First-principles data

amorphous InGaZnO4 (cooled at 3 K/ps), Zn atom (neighbours O at 1.87, 1.92 and 2.01 Å; H at 1.65 Å; nearest metal Zn at 2.87 Å; 1.65 Å from the defect) at an O vacancy holding two H (charge 0; as two H on metals; the missing O was bonded to 2 In, 1 Ga and 1 Zn; nearest metals Ga at 1.7 Å, Zn at 2.0 Å, In at 2.2 Å, In at 2.6 Å and Zn at 3.3 Å) by HSE06 on r²SCAN geometries (remark: such values missed their lab check; a learned potential made the glass) → quadrupole coupling C_Q of ⁶⁷Zn -22.8 MHz, field-gradient asymmetry η 0.75